DFT results

## AuHf (P4/nmm), (001) surface, 6.3 Å film
DFT-PBEsol results
γ$_{surf}$: 2.79 J m⁻²

## MnPt$_4$PdAs (P4/mmm, No. 123), neutral vacancy on the palladium sublattice ($\mathrm{V_{Pd}}$), 28-atom supercell
r²SCAN+rVV10 results
density of states within about 0.4 eV of the Fermi energy: 0.360 states/eV per atom
spin polarization ratio near the Fermi energy: 23.23 %
net magnetic moment of the simulation cell (spin only): 18.45 Bohr magnetons
largest on-site spin moment: 4.252 Bohr magnetons